formula; space group; case; theory; result; experimental value
Ba2MoO6Zn; Fm-3m, cubic; zinc antisite on the molybdenum site, in the growth that favours it most; r2SCAN with HSE06 band edges; defect formation energy of the -4 charge state for EF at the valence band edge 11.28 eV; -
Cu2LiP2Yb(0001) surface; P-3m1, trigonal; top layer half a plane of Li, then Cu; r2SCAN; m_loc of the uppermost Yb sites 0.42 μ_B; -
YxLa1−xB6 (x = 0.5); Pm-3m, cubic; statistically disordered mixed crystal; r2SCAN; mean atomic volume 10.0 A^3/atom; -
AsK2Mg2P; P4mm, tetragonal; barium atom occupying a potassium lattice site, site 1b at 0.5 0.5 0.28, in the growth that favours it most; r2SCAN+rVV10 with HSE06 band edges; "defect formation energy of the +1 charge state for EF at the valence band edge -1.16 eV; defect formation energy of the 0 charge state for EF at the valence band edge 1.09 eV"; -
Fe5Ni3; Cmmm, orthorhombic; -; r2SCAN; "μ_0M_s 2.10 T; spin polarization P at the Fermi energy -58 %"; Fe0.625Ni0.375 (alloy): saturation moment per atom = 1.914 μB (2 K, mean moment, mainly fcc)
chalcopyrite AgAlSe2; -; neutral selenium monovacancy, Se-rich; r2SCAN; "defect formation energy (no ionic relaxation) 4.35 eV; total moment difference (final − initial) 0.0 μ_B"; -
HfO2; Pca2_1, orthorhombic; tantalum atom occupying a hafnium lattice site paired with a scandium atom occupying a hafnium lattice site; HSE06; "total magnetic moment in charge state +1 1 μ_B; total magnetic moment in charge state 0 0 μ_B; total magnetic moment in charge state -1 1 μ_B; total magnetic moment in charge state -2 2 μ_B"; -
CuGeSc; P-62m, hexagonal; -; r2SCAN; "Cu–Ge nearest-neighbor distance 2.51 Å; Sc–Ge nearest-neighbor distance 2.77 Å"; -